Task: estimate the PET-MAD-S 1.6 (machine-learned potential) result for In2GaAl3P6 (space group #21).
Answer: bulk modulus B 74 GPa

Task: estimate the DFT (PBEsol) result for LaPtSb (space group #156).
Answer: bulk modulus B 96 GPa

Task: estimate the DFT (PBEsol) result for Ba2LaTaO6 (space group C2/m).
Answer: bulk modulus B 132 GPa

Q: What does MACE-MPA-0 (machine-learned potential) give for Ca2PSb2 (space group #71)?
A: The bulk modulus B is 49 GPa.

Task: estimate the DFT (PBEsol) result for CsLiTeO4 (space group #216).
Answer: bulk modulus B 32 GPa

Task: estimate the MACE-MPA-0 (machine-learned potential) result for BaRu2S4O2 (space group #5) (remark: doubtful: it relaxed to a cell whose proportions differ from the given one's by over 8%).
Answer: bulk modulus B 32 GPa

Task: estimate the DFT (PBEsol) result for TaSiC2 (space group #186).
Answer: bulk modulus B 210 GPa

Task: estimate the MACE-MPA-0 (machine-learned potential) result for Zn3InGaS6 (space group #160).
Answer: bulk modulus B 60 GPa

Task: estimate the SevenNet-l3i5 (machine-learned potential) result for Sr2LaYAg2Se6 (space group Cm).
Answer: bulk modulus B 47 GPa

Q: What does SevenNet-0 (machine-learned potential) give for Ba2HgS2Br2 (space group #12)?
A: The bulk modulus B is 8 GPa.

Task: estimate the HISS result for HfRuIrSi2 (space group I-4m2).
Answer: bulk modulus B 237 GPa

Task: estimate the PET-OMat-S (machine-learned potential) result for ordered Ba1.5Sr0.5ZnPSb (space group #6).
Answer: bulk modulus B 28 GPa